Computed values

Si(111), with one H on each top Si atom, then modified (added H: 3.5 per nm²), recoil ejection of SiH2 from the surface, kick along the outward normal to the group SiH2 as a whole, which has 2 Si-Si bonds to the surface and whose Si lies 0.94 Å below the highest atom, 1.15 nm² cell at 0 K, one trajectory after a recoil of 6.554 eV; r2SCAN molecular dynamics; SiH2 kinetic energy perpendicular to the surface at 8.37 fs 5.77 eV; SiH2 kinetic energy perpendicular to the surface at 17.48 fs 4.15 eV; SiH2 kinetic energy perpendicular to the surface at 28.77 fs 2.42 eV; SiH2 kinetic energy perpendicular to the surface at 43.73 fs 1.07 eV; SiH2 kinetic energy perpendicular to the surface at 65.55 fs 0.58 eV; SiH2 kinetic energy perpendicular to the surface at 94.15 fs 0.45 eV